| formula | theory | result |
|---|---|---|
| Se-on-Si substitution with 3 Ti and 3 Si neighbours in the film of the a-Ti0.50Si0.50-on-Si contact (site 1, sample 13) | DFT (r2SCAN) | volume increase due to the dopant -1.35 Å^3; residual energy E_res after removing the dopant 0.00089 eV; unrecovered volume change after removing the dopant (magnitude) 0.23 Å^3 |
| a Σ5 twist (100) grain boundary in Cu | r2SCAN (our DFT code, on a learned potential's structure) | specific resistance 0.1588 fΩ m² |
| Li diffusion step via Si⁰–Si³⁺–O at the SiO2/Si(111) interface (model E, entry 1, d(Si–Si) = 2.33 Å, ∠Si–O–Si = 114°) at strain ε = -1.5% | PET-MAD (a learned potential) | form. energy w.r.t. the atom in c-Si -0.312 eV; diffusion barrier 0 eV |
| As substituting for Si in plane 3 (site 4, 4 Si neighbors) at the a-Ti0.50Si0.50/Si interface, sample 17 | DFT (r2SCAN) | volume increase due to the dopant 6.27 Å^3; residual energy E_res after removing the dopant 0.00049 eV; unrecovered volume change after removing the dopant (magnitude) 0.11 Å^3 |
| Si0.5Ge0.5/amorphous Ti0.62(Si,Ge)0.38 interface (sample 3) with Ga in place of Si at site 1 of layer 2 (neighboring atoms: 1 Ge and 3 Si) | DFT (r2SCAN) | volume increase due to the dopant 0.528 Å^3; residual energy E_res after removing the dopant 0.0011 eV; unrecovered volume change after removing the dopant (magnitude) 0.026 Å^3 |
| substitutional sulfur dopant at the amorphous-Ti0.50Si0.50-on-Si contact (wide sample 1, atomic layer 1, Si site 7, neighbouring atoms: 4 Ti and 3 Si) | DFT (r2SCAN) | volume increase due to the dopant 3.66 Å^3; residual energy E_res after removing the dopant 0.00013 eV; unrecovered volume change after removing the dopant (magnitude) 0.039 Å^3 |
| Ru (10-13) GB with C_i (site 1) + V_Ru (tight site) | PET-MAD (a learned potential) | average segregation energy per defect -0.575 eV; boundary energy γ 1.42 J/m^2; excess volume V_ex 0.765 Å |
| Σ3(111) GB in Mo with interstitial C at site 3 in a 2× supercell | LDA (CP2K, on a learned potential's structure) | specific resistance 0.9324 fΩ m² |
| Cl-doped W Σ5(310) grain boundary (interstitial site 1, 2× cell) | PET-MAD (a learned potential) | average segregation energy per defect -1.87 eV; excess volume V_ex 0.620 Å |
| Be hopping along Si⁰-Si¹⁺-O at a Si(111)/SiO2 interface, model E (entry 21: Si-Si 2.38 Å, Si-O-Si 127°) at -1.5% strain with charge +1 | PET-MAD (a learned potential) | ΔE of the hop -1.32 eV; diffusion barrier 0.0337 eV |
| insertion reaction SnHF + H3Si–I → H3Si–SnHF–I | OrbMol (a learned potential, on PBE0 structures) | complex binding energy 40.86 kJ mol⁻¹; overall reaction energy -71.85 kJ mol⁻¹ |
| Ga-on-Si substitution with 4 Ti and 4 Si neighbours in the film of the a-Ti0.50Si0.50-on-Si contact (site 10, sample 6) | PET-MAD (a learned potential, unrelaxed) | segregation energy E_seg from the bulk -0.254 eV |
| P substituting for Si in plane 2 (site 4, 4 Si neighbors) at the a-Pt0.50Si0.50/Si interface, sample 2 | DFT (r2SCAN) | volume increase due to the dopant 0.183 Å^3; residual energy E_res after removing the dopant 0.00028 eV; unrecovered volume change after removing the dopant (magnitude) 0.061 Å^3 |
| Σ11(113) grain boundary in Cu with C in hole 1 and O in hole 3, in a 4-fold cell | PET-MAD (a learned potential) | average segregation energy per defect -0.219 eV; boundary energy γ 0.178 J/m^2; excess volume V_ex 0.450 Å |
| O–Si(IV)–O hopping pathway for boron at the interface between Si(001) and SiO2 (structure B, around site no. 4, Si–O–Si bridges of 125° and 131°) | hybrid DFT (HSE06) | form. energy w.r.t. the atom in c-Si 1.31 eV; ΔE of the hop 1.46 eV |
| chemisorbed O on 1 ML Ru/Pt(111) after dosing 300 L of O2 at 450 K | kinetic Monte Carlo on r2SCAN (VASP) | oxygen coverage 0.84 ML |
| Σ5(210) copper grain boundary with oxygen segregated to interstitial site 1 and sulfur to the compressed substitutional site | PET-MAD (a learned potential) | average segregation energy per defect -0.578 eV; boundary energy γ -0.325 J/m^2; excess volume V_ex 1.74 Å |
| H3Sn-OH bond activation by insertion of SnI2 | CCSD(T) at the basis limit | complex binding energy 88.35 kJ mol⁻¹; barrier to insertion 12.73 kJ mol⁻¹; overall reaction energy -53.46 kJ mol⁻¹ |
| O2 on Pt(111) covered by a single atomic layer of Pd (no coadsorbates) | the mean of r2SCAN and BEEF-vdW | O2 dissociation activation energy E_a 0.00 eV; E_ads(O2, dissociative) -2.24 eV; work function of the surface before the arrival of O2 5.22 eV |
| O/Ru/Ag/Ru(0001) | PET-MAD (a learned potential) | O adatom adsorption energy (1/4 ML) -3.88 eV; adsorption energy E_ads of the O added between 1/4 and 1/2 ML -3.74 eV; differential adsorption energy of oxygen on going from 1/2 to 1 monolayer -2.87 eV; out-of-plane O vibration frequency at 1/4 monolayer 503 cm-1 |
| insertion reaction SiHCl + H3Si–F → H3Si–SiHCl–F | HSE06 (PySCF) | complex binding energy 13.68 kJ mol⁻¹; barrier to insertion 13.06 kJ mol⁻¹; overall reaction energy -200.04 kJ mol⁻¹ |
| a Σ9(114) grain boundary in W, second form, with B in hole 1 and B in hole 2 and B in hole 3 | PET-MAD (a learned potential) | average segregation energy per defect -3.33 eV; boundary energy γ -0.93 J/m^2; excess volume V_ex 0.559 Å |
| P substituting for Ge in plane 3 (site 1, 4 Ge neighbors) at the a-Ni0.50Ge0.50/Ge interface, sample 3 | a tunnelling model on r2SCAN (VASP, relaxed) | log10 of the specific contact resistance in Ω cm² -9.59 |
| S diffusion step along Si³⁺-O-Si⁴⁺ linkage no. 1 (θ(Si-O-Si) = 123°) at the -0.1%-strained (110) Si/SiO2 interface (model C) | PET-MAD (a learned potential) | ΔE of the hop -0.0541 eV; diffusion barrier 0.793 eV |